1. otherwise H-covered Si(001)-(2×1) with SB steps (nonrebonded), reaction H2O(g) → OH* + H* (dissociative adsorption) at two neighbouring atoms of a step's edge (bare Si and bare Si), 4.73 nm² cell: rev-vdW-DF2//r2SCAN+rVV10 (remark: r2SCAN+rVV10 missed its lab check on barriers; a lower path may exist; a spin crossing wasn't calculated) activation barrier (from the adsorbed state) 0.06 eV, transition-state energy (relative to the separated reactants) -0.93 eV, reverse barrier 1.92 eV
2. clean (111) surface of copper, reaction HfCp(NMe2)3 → Hf(C5H5)(NMe2)2* + NMe2* (HfCp(NMe2)3 = (cyclopentadienyl)tris(dimethylamido)hafnium) at a full inhibitor layer of CF3COOH (bound by CF3COOH → C2O2F3* + ½ H2; 6.1 per nm²), less one molecule per cell,, 1.48 nm² cell: optB88-vdW//r2SCAN+rVV10 (remark: not checked against measurements; a surface atom is drawn up, over an unknown barrier; from a constrained structure, not a true saddle; the adsorbed precursor is ionized, so this holds only at about one per cell; the inhibitors move aside, over an unknown barrier) activation barrier (from the adsorbed state) 1.42 eV
3. Si32P4O74 model of phosphosilicate glass with one phosphorus atom per eight silicon atoms, reaction P-O + NH3 → P-NH2 + H-O of one molecule with one P-O bond, at one 1.58 Å bond picked for a low product, with the attacked P bonded to 4 O, and the leaving O to 1 P and 1 Si at an angle of 147° to the bond: rev-vdW-DF2 on r2SCAN+rVV10 geometries (remark: barely checked against measurements; the glass is a bond-switching model; other bonds change too; probably about 0.2 eV too low, to judge by coupled cluster on molecules; the highest of 2 saddles; the H passes by way of another atom; includes the molecule's move from another atom, where it may react more easily; a higher saddle may lie on the way) activation barrier (from the molecule's lowest state beside the bond) 1.51 eV
4. non-crystalline Si3N4 with 4.3 surface NH2 and 4.3 surface NH per square nanometer, reaction C3H8Cl2NSi* + H* → C3H9Cl2NSi at a full inhibitor layer of trichloro(propyl)silane (bound by Si(nPr)Cl3 + H* → SiC3H7Cl2* + HCl; 2.6 per nm²), 1.16 nm² cell: rev-vdW-DF2//r2SCAN+rVV10 (remark: r2SCAN+rVV10 missed its lab check on layers' densities and losses; its edge-sharing tetrahedra may be unusually reactive; one patch of a glass that a learned potential made; the slab has a lower form) activation barrier 2.57 eV
5. H-covered In0.5Ga0.5P(001)-2×2, reaction Zn(CH3)2(g) + H* → ZnCH3* + CH4(g) (exchange with a surface group; the molecule's C atom bonds to the surface group's H atom, and the rest of the molecule stays on the surface) at a surface P atom, one H on each dimer, 1.28 nm² cell: rev-vdW-DF2//r2SCAN+rVV10 (remark: not checked against measurements; one random arrangement of the alloy) activation barrier (from the adsorbed state) 0.93 eV, transition-state energy (relative to the separated reactants) 0.48 eV, reverse barrier (from the adsorbed products) 1.65 eV, overall barrier (largest rise from any state to a later one, desorption included) 0.93 eV
6. bare Ru(0001), reaction aniline → NHPh* + H* (dissociative adsorption), 1.01 nm² cell: rev-vdW-DF2//r2SCAN+rVV10 (remark: r2SCAN+rVV10 missed its lab check on barriers) activation barrier (from the adsorbed state) 0.91 eV, transition-state energy (relative to the separated reactants) -2.12 eV, reverse barrier 0.61 eV
7. clean TiN(100), reaction [C5H7O2]* + Mo(C6H6)2 → [C5H7O2]Mo(C6H6)* + C6H6 at a full inhibitor layer of acetylacetone (enol) (bound by Hacac → C5H7O2* + ½ H2; 3.4 per nm²), 1.78 nm² cell: optB88-vdW//r2SCAN+rVV10 (remark: not checked against measurements; a higher saddle may lie on the way; a spectator ligand has slipped on or left its metal; an unconfirmed saddle; its electronic state is in doubt) activation barrier (from the adsorbed state) 3.99 eV
8. amorphous-phase MgSiO3, reaction Mg-O + HF → Mg-F + H-O of one molecule with one Mg-O bond, at one 2.02 Å bond picked for a low product, with the attacked Mg bonded to 5 O, and the leaving O to 1 Si and 2 Mg at angles of 91° and 137° to the bond: PBE0-D3(BJ) on r2SCAN+rVV10 geometries (remark: barely checked against measurements; a learned potential made the glass; other bonds change too; probably about 0.2 eV too low, to judge by coupled cluster on molecules; the search is unsure in glasses with a metal; a higher saddle may lie on the way) activation barrier (from the molecule's lowest state beside the bond) 1.10 eV
9. OH-covered a-HfO2 with 6.7 OH nm⁻², reaction O-H* + ZrCp(NMe2)3 → O-Zr(C5H5)(NMe2)2* + HNMe2 (first ligand exchange), 1.19 nm² cell: HSE06-D3(BJ)//r2SCAN+rVV10 (remark: r2SCAN+rVV10 missed its lab check on barriers; a barrierless path may exist; one patch of a glass that a learned potential made) activation barrier (from the adsorbed state) 0.15 eV, transition-state energy (relative to the separated reactants) -1.50 eV
10. bare C54-TiSi2(001), reaction EtOH → OEt* + H* (by O-H scission; EtOH = ethanol), 1.57 nm² cell: RPBE//r2SCAN+rVV10 (remark: r2SCAN+rVV10 missed its lab check on barriers; the slab has a lower form) activation barrier (from the adsorbed state) 0.55 eV, transition-state energy (relative to the separated reactants) 0.05 eV
11. HfF4(100), ligand transfer F* + BBr3 → Br* + BFBr2, which hands Br to a top Hf atom (originally bonded to 6 F), 1.52 nm² cell: rev-vdW-DF2//r2SCAN+rVV10 (remark: r2SCAN+rVV10 missed its lab check on barriers; a lower path may exist) activation barrier (from the adsorbed state) 0.25 eV, transition-state energy (relative to the separated reactants) -0.12 eV, reverse barrier (from the adsorbed products) 0.23 eV, overall barrier (largest rise from any state to a later one, desorption included) 0.25 eV
12. H-covered Ge(001)-2×1, reaction H* + H* → H2(g) (recombinative desorption; both atoms leave one Ge atom) with both atoms from the first of two neighbouring top atoms that aren't dimerised (GeH-H and GeH-H), 2.56 nm² cell: ωB97M-V//r2SCAN+rVV10 with a CCSD(T) cluster correction (remark: r2SCAN+rVV10 missed its lab check on barriers) activation barrier 1.83 eV, reverse barrier (from the adsorbed products) 0.62 eV